{"compound": "hP12-WB2", "space_group": "P63/mmc", "method": "GAM", "density of states within about 0.4 eV of the Fermi level [states/eV per atom]": 0.257}
{"compound": "Fe3Pt", "space_group": "Pm-3n", "measured": "Fe3Pt (ordered fcc, Pm-3m): ordered moment 2.7 μB (for Fe)", "method": "MS-PBEl", "density of states within about 0.4 eV of the Fermi level [states/eV per atom]": 0.541, "spin polarisation near the Fermi level [%]": -43.09, "largest spin moment on one atom [μB]": 2.846}
{"compound": "Zn2OS(110) surface", "space_group": "I-42d", "system": "t_film = 8.7 Å", "measured": "ZnO0.5S0.5 (alloy): band gap 2.6 eV (films by pulsed laser deposition and ALD)", "method": "HSE", "calculated band gap [eV]": 2.89}
{"compound": "double perovskite Sr2ScSbO6(010) surface", "space_group": "P21/c", "system": "t_film = 8.5 Å", "method": "r2SCAN+rVV10", "surface energy [J/m²]": 1.69}
{"compound": "L12 AuCu3", "system": "Sb on the Au site, site fraction 1/8", "method": "GGA-PBEsol", "remark": "doubtful", "substitution energy [eV]": 0.63}
{"compound": "Ti2PBi(11-20) surface", "space_group": "P63/mmc", "system": "t_film = 5.4 Å", "method": "HSE", "calculated band gap [eV]": 0.00}
{"compound": "Ti5S4", "space_group": "I4/m", "system": "(110) surface, 13.2 Å film", "method": "r²SCAN", "work function [eV]": 3.51}
{"compound": "Mg3AuN", "space_group": "Pm-3m", "system": "neutral N vacancy, supercell of 40 atoms", "method": "GGA-PBEsol", "remark": "doubtful", "density of states within about 0.4 eV of the Fermi level [states/eV per atom]": 0.311}
{"compound": "Mn2IrRh2PtAlGa", "space_group": "I212121", "method": "SevenNet-0 (machine-learned potential)", "formation energy [eV per atom]": -0.59}
{"compound": "Sc6Sb2P", "space_group": "P-62m", "method": "HSE", "density of states within about 0.4 eV of the Fermi level [states/eV per atom]": 0.760}
{"compound": "ScV2(110) surface", "space_group": "I4/mmm", "system": "t_film = 11.2 Å", "method": "HSE", "calculated band gap [eV]": 0.00}
{"compound": "Ag2RhCl6", "space_group": "R-3", "system": "neutral Rh-on-Ag antisite, 36-atom cell, from the pure elements", "method": "rVV10", "formation energy [eV]": -0.73}
{"compound": "AgHS(110) surface", "space_group": "Ama2", "system": "t_film = 10.8 Å", "method": "PBEsol+D3(BJ)", "calculated smallest direct gap [eV]": 1.490}
{"compound": "La4RuAu(001) surface", "space_group": "C2/c", "system": "t_film = 12.2 Å", "method": "r²SCAN", "calculated band gap [eV]": 0.00}
{"compound": "AgMnO2", "space_group": "C2/m", "system": "neutral O vacancy, supercell of 36 atoms", "method": "r²SCAN", "remark": "not the ground state", "mean outward shift of the defect site's first shell of neighbours [Å]": -0.122, "largest shift of a host atom [Å]": 0.438}
{"compound": "ZrP2O6F2", "space_group": "P-3", "system": "neutral F interstitial, 33-atom cell, from the pure elements", "method": "r2SCAN+D3(BJ)", "formation energy [eV]": 0.21}